non-crystalline In–Ga–Zn oxide with [In]:[Ga]:[Zn] = 1:3:2, O atom (of a hydroxyl; neighbours Ga at 1.84 Å (which has 4 O), In at 2.17 Å (6 O); H at 0.997 Å; 1.0 Å from the defect) at interstitial H (charge +1; as a hydroxyl; nearest metals Zn at 2.4 Å, Ga at 2.4 Å, In at 2.7 Å, Zn at 3.1 Å and In at 3.1 Å) / r2SCAN meta-GGA (remark: not checked against measurements; a learned potential made the glass; without the cell's charged background, about 0.2 eV higher per unit of positive charge; with the core hole its sign may differ) / initial-state O 1s binding-energy shift (relative to its element's mean in the defect-free film) 0.55 eV / initial-state O 1s binding-energy shift (relative to the same atom without the defect) 0.81 eV
monoclinic HfO2, Si substitutional on Hf paired with a C substitutional on O, charge +3, at a 3-fold site of O, C1 symmetry, local vibrational mode: the 2nd highest of 2, mainly a stretch of O-C / r2SCAN meta-GGA (remark: its lab check passed, but had no case like this) / isotope shift of the harmonic wavenumber (¹³C in place of ¹²C at the defect's C) -27.6 cm-1 / isotope shift of the harmonic wavenumber (³⁰Si in place of ²⁸Si at the defect's Si) -0.9 cm-1 / isotope shift of the harmonic wavenumber (¹⁸O in place of ¹⁶O at an O 1.39 Å from the defect's C) -13.7 cm-1
wurtzite AlN with Ca on 16.7% of the cation sites and Si on 16.7% of the cation sites, (0001) film at +1% biaxial strain, one quasi-random Al32Ca8Si8N48 cell / GGA-PBEsol (remark: not checked against measurements) / lattice constant a 3.219 Å / lattice constant c 5.042 Å
a-InGaZnO4 obtained at a quenching rate of 270 K ps⁻¹, In atom (neighbours O at 2.06, 2.10, 2.12, 2.14 and 2.21 Å; nearest metal Ga at 3.08 Å; 5.08 Å from the defect) at an O vacancy (charge +1; the missing O was bonded to 1 In, 1 Ga and 2 Zn; nearest metals Ga at 1.7 Å, In at 2.4 Å, Zn at 2.4 Å, Zn at 2.9 Å and Zn at 3.4 Å) / LAK on r²SCAN geometries (remark: not checked against measurements; a learned potential made the glass; the structure isn't a minimum in HSE06; the isotropic part lacks core polarization; this form is never the stable one in HSE06) / isotropic ¹¹⁵In hyperfine coupling 53.0 MHz / principal ¹¹⁵In hyperfine value (smallest in size) 51.4 MHz / principal ¹¹⁵In hyperfine value (middle in size) 51.8 MHz / principal ¹¹⁵In hyperfine value (largest in size) 55.9 MHz